{"compound": "single H2 molecule on freestanding single-layer 1H-MoS2 with a V_MoS6 vacancy complex (one Mo and all six neighbouring S removed)", "method": "HSE06-D3(BJ) on r²SCAN+rVV10 geometries", "remark": "r2SCAN+rVV10 missed its lab check on the few such cases measured; the empty opening is metastable; the gas bonds to the opening on its way, and may stay there; the molecule splits and forms again on the way; the molecule can also react with the sheet; partly strain, at r2SCAN+rVV10's lattice constant", "transition-state energy ETS for crossing the membrane, relative to the free gas [eV]": 0.026, "ΔE‡ for passage through the sheet from the physisorption well [eV]": 0.116}
{"compound": "polar orthorhombic (Pca21) ZrO2 with Ba on 6.25% of the cation sites and Ta on 12.5% of the cation sites", "system": "fully relaxed, one Zr26Ta4Ba2O64 special quasirandom structure (SQS), single-domain, x_1 along the long axis and x_3 along P, with P referenced to fluorite", "method": "PBEsol", "remark": "not checked against measurements", "piezoelectric coefficient e33 [C/m2]": -1.61, "piezoelectric coefficient e31 [C/m2]": -2.17, "piezoelectric coefficient e32 [C/m2]": -2.27, "piezoelectric coefficient e15 [C/m2]": -0.32, "piezoelectric coefficient e24 [C/m2]": 0.64}
{"compound": "an O vacancy holding two H in amorphous In-Zn oxide (In:Zn = 2:1)", "system": "mean over sites", "method": "HISS + transition-state theory with r²SCAN prefactors", "remark": "a learned potential made the glass; not checked against measurements; in r2SCAN it would probably ionise first at some sites", "log10 k_hop(100 °C) in s⁻¹, minimum-Ea H migration between metal cations, defect charge 0": -0.2}
{"compound": "hydroxylated (0001) surface of hexagonal La2O3 with 10.0 OH groups per nm²", "system": "surface O atom (bonded to 2 La, and to C of the adsorbate; accepting an H bond from O; level with the adsorbate-free surface's top heavy atom) beside intact adsorbed hexafluoroacetylacetone (enol), adsorbed at a surface density of 0.83 × 10¹⁴ per cm²", "method": "PBEsol ΔSCF on r²SCAN+rVV10 geometries", "remark": "its lab check passed, but had no case like this; one of several forms of this termination; the surface is metastable, as it has a lower form; the substrate's O line converged slowly; a bond of the surface opens; a little less sure, as it converged slowly", "ΔEB(O 1s) relative to the substrate line [eV]": 2.28}
{"compound": "gaseous MoO2(OH)Cl", "method": "ωB97X-D3(BJ)", "total dipole moment [D]": 2.73}
{"compound": "quartz (SiO2)", "space_group": "P3221", "system": "Sn–P defect pair (Sn_{Si}–P_{Si}), net spin moment: 1 μB for charge 0, 0 μB for charge -1, metastable defect configuration for charge -1", "method": "DD-r²SCAN", "(0/-1) CTL above the VBM [eV]": 7.13, "(0/-1) CTL below the CBM [eV]": 3.45}
{"compound": "amorphous In-Ga-Zn oxide (In:Ga:Zn = 3:1:2)", "system": "In atom (bonded to 6 O; 3.79 Å from the defect) at interstitial H (charge -1; as H on metal; nearest metals Zn at 1.7 Å, In at 1.8 Å, In at 2.8 Å, In at 2.8 Å and Ga at 3.4 Å)", "method": "HSE06 on r²SCAN geometries", "remark": "such values missed their lab check, which had only other elements; a learned potential made the glass; usually not the lowest form at this charge", "C_Q(¹¹⁵In) [MHz]": 221}
{"compound": "NbSi2", "space_group": "P6222", "system": "added Mg atom, having taken the site of one Si, which it pushed off", "method": "r2SCAN", "μ(Mg) [μ_B]": 0, "trace of the relaxation volume tensor [Å^3]": 22.8, "closest Mg-Si contact [angstrom]": 2.32, "closest Mg-Nb contact [angstrom]": 2.55}
{"compound": "pristine Rh(111) slab", "system": "band of the Al-C stretch of CH3 bonded to Al (mixed with the rock of CH3 bonded to Al; one mode per cell) at the reacting site after the step AlMe3 → AlMe2* + Me*, 1.0 nm² per periodic cell", "method": "r²SCAN+rVV10", "remark": "such values missed their lab check in r2SCAN+rVV10; the product may have lower forms", "harm. freq. [cm-1]": 677, "vibrational wavenumber in the harmonic approximation with hydrogen exchanged for deuterium [cm-1]": 623}
{"compound": "aqueous-phase Si–C scission by NH2O⁻ in the Si(OH)2F-CH2SiH3 cluster model of SiC or SiCO", "system": "3 further explicit waters, etchant at 1 mol/L, a second alternative to the lowest path found, direct path with no adduct", "method": "LC-ωPBE-D3(BJ)/SMD//B3LYP-D4", "remark": "this method missed its lab check", "ΔG‡ at 25 °C (maximum rise in G from the reactants or any prior minimum) [kJ/mol]": 150.0}
{"compound": "indium zinc oxide (amorphous, 1 In per 1 Zn)", "system": "O atom (bonded to 3 In and 1 Zn; 3.86 Å from the defect) at an O vacancy with one H 2.3 Å away (charge -1; as H on metal; the missing O was bonded to 1 In and 3 Zn; the metals nearest to the vacant site are In at 1.9 Å, Zn at 2.0 Å, Zn at 2.2 Å, Zn at 2.2 Å and In at 3.0 Å)", "method": "r2SCAN", "remark": "such values missed their lab check; a learned potential made the glass; it may ionize in a larger cell; metals trap two of the electrons, and in HSE06 such forms are almost never as stable as charge +1", "¹⁷O quadrupole coupling constant (C_Q) [MHz]": -3.17, "asymmetry parameter of the nuclear quadrupole interaction": 0.71}
{"compound": "alpha-Al2O3", "space_group": "R-3c", "system": "C–C defect pair (C_{O}–C_{O}), charge -1, spin 1/2, about C1 symmetry, nucleus: O with 4 Al at 1.83 to 2.10 Å, 3.56 Å from the atom with the most spin", "method": "PBEsol on HSE06 geometries", "remark": "the sign means little, as η is near 1", "¹⁷O CQ [MHz]": -1.80}
{"compound": "NiCl2 adsorbed on Ni-terminated δ-Ni2Si(100) (axes b < a < c) precovered with 13.4 Si per nm²", "system": "slab cell with a surface area of 1.05 nm²", "method": "RPBE//rev-vdW-DF2", "remark": "the same calculation in rev-vdW-DF2 missed its lab check on clean surfaces; the surface itself rearranges; it may split as it lands", "Ead (negative = bound) [eV]": -2.48, "adsorption energy relative to that on the clean surface (positive = destabilized) [eV]": 0.26}
{"compound": "Σ3 (22-1)/(001)[1-10] asymmetric tilt grain boundary in fcc Cu", "system": "tension normal to the boundary at 0 K, lateral lattice fixed, 42-site bicrystal, minimum width 2.5 Å, boundary spacing 13 Å, 450 eV cutoff", "method": "r2SCAN", "remark": "not checked against measurements; usually a few % past an instability", "σ_ideal (peak normal tensile stress) [GPa]": 21.4}
{"compound": "indium gallium oxide (amorphous, 3 In per 1 Ga)", "system": "O atom (bonded to 4 In at 2.16 to 2.32 Å), undefected host, quenched structure no. 6", "method": "HSE06 on r²SCAN geometries", "remark": "such values missed their lab check; a learned potential made the glass", "¹⁷O quadrupole coupling constant (C_Q) [MHz]": 2.71}
{"compound": "solid Li2(hmds)2(C4H10O)2 (C4H10O has SMILES CCOCC)", "system": "molecular crystal, space group P-4n2, 2 formula units per primitive cell", "method": "r²SCAN+rVV10//rev-vdW-DF2", "remark": "the same calculation in rev-vdW-DF2 missed its lab check on differences between like compounds; melting and decomposition are ignored; a very soft mode may overstate the entropy and pressure", "base-10 logarithm of the vapor pressure in Pa at 25 °C": -7.5, "base-10 logarithm of the vapor pressure in Pa at 125 °C": -0.8, "base-10 logarithm of the vapor pressure in Pa at 175 °C": 1.4, "base-10 logarithm of the vapor pressure in Pa at 225 °C": 3.2, "temperature at which the vapour pressure of the solid reaches 1 Torr [K]": 467}
{"compound": "a single Pt adatom at a close-packed step of Ir(100)", "method": "transition-state theory on PBEsol with r²SCAN+rVV10's prefactor", "remark": "the same calculation in r2SCAN+rVV10 missed its lab check on barriers", "ledge-diffusion hop rate per path along the step bottom at 25 °C [s⁻¹]": 0.064, "ledge-diffusion hop rate per path along the step bottom at 100 °C [s⁻¹]": 37, "ledge-diffusion hop rate per path along the step bottom at 250 °C [s⁻¹]": 52000, "ledge-diffusion hop rate per path along the step bottom at 400 °C [s⁻¹]": 2.9e+06}
{"compound": "reaction Al(CH3CH(CH2)CH3)2(iPr-amd)* → Al(CH3CH(CH2)CH3)2* + iPr-amd* on Al/Cu-terminated η2-CuAl(001) (axes b < c < a)", "system": "iPr-amd: N,N'-diisopropylacetamidinate", "method": "rev-vdW-DF2", "remark": "this method puts whole depositions too far uphill", "reaction energy with each species adsorbed separately [eV]": -0.59}
{"compound": "pristine (110) facet of Ta", "system": "ordered monolayer of the phosphonic acid C12H11O3P (R-PO(OH)2 → RPO3H* + ½ H2, R = biphenyl-4-yl)", "method": "optB88-vdW on rev-vdW-DF2 geometries", "remark": "not checked against measurements; a small difference, which magnifies errors", "reaction energy per additional molecule as coverage goes from 3.72 to 4.35 nm⁻² (negative if favourable) [eV]": -3.6}
{"compound": "bare monoclinic ZrO2(-111)", "system": "O atom (bonded to C and Si) of intact adsorbed Si(OEt)4, coverage 0.75 per nm²", "method": "HSE06 ΔSCF on r²SCAN+rVV10 geometries", "remark": "its lab check passed, but had no case like this", "binding energy Eb of the oxygen 1s level with respect to the vacuum level of the surface without adsorbates (calibrated to one measured line) [eV]": 537.15, "ΔEB(O 1s) relative to the substrate line [eV]": 1.97}
{"compound": "β-Si3N4(0001) with 6.0 NH2/nm² and 6.0 NH/nm²", "system": "band of the Hf-N stretch of NH2 bonded to Hf (the lower in wavenumber of 2 such; one mode per cell) at the reacting site after the step N-HfCl2(NH2)* + NH3 → N-HfCl(NH2)2* + HCl (earlier: HfCl4 binds at N-H and loses Cl as HCl, then NH3 replaces the grafted group's Cl with NH2, releasing HCl), 1.5 nm² per periodic cell", "method": "r²SCAN+rVV10", "remark": "not checked against measurements; the product may have lower forms; less sure, as it couples to atoms that were held", "surface-normal component of the infrared intensity per cell [km/mol]": 0.3}
{"compound": "ferroelectric LiTaO3", "space_group": "R3c", "system": "interstitial Pd", "method": "r²SCAN with HSE06 band edges", "remark": "a lower state may be missing; a charge may not be stable; the guest may have taken a host atom's site", "E_ZPL (electron capture, initial charge +3) [eV]": 3.00, "Franck-Condon shift dFC for capture of an electron by a center of charge +3 [eV]": 1.28, "average phonon energy for electron capture in charge state +3 [meV]": 65, "lower limit of the Huang-Rhys parameter for electron capture at q = +3": 19.6, "configuration-coordinate crossing-point barrier for electron capture by the +3 charge state [eV]": 0.58, "free-to-bound emission linewidth at 300 K (electron capture in charge state +3) [eV]": 0.74}
{"compound": "third intermediate in the aqueous cleavage of the Si-O bond of Si(OSiH3)2(OH)-OH (a cluster model of SiO2) by HF2⁻ with NH4⁺", "system": "3 further explicit waters, etchant at 1 mol/L, its parts already together, associative path; at this point: adduct", "method": "B3LYP-D4/C-PCM", "r(Si–O_leaving) [angstrom]": 1.890, "Si–F bond distance (new bond) [angstrom]": 1.711, "angle between the newly formed bond and the leaving-group bond [deg]": 178}
{"compound": "TiB2", "space_group": "P6/mmm", "system": "Mg migration by the vacancy mechanism, on Ti's site, paired with a vacancy of Ti, rich limits set by the pure elements or spontaneous vacancies, ignoring other compounds", "method": "r2SCAN", "remark": "this method missed its lab check; may not be converged with the cell's size; diffusion in real samples may be far faster", "activation energy of diffusion with equilibrium vacancies, Ti-rich [eV]": 11.11, "activation energy of diffusion with equilibrium vacancies, B-rich [eV]": 7.75}